Simulation summary

K2FeCrV2O9 [P2_1/m] by r2SCAN → volume 17.7 Å³/atom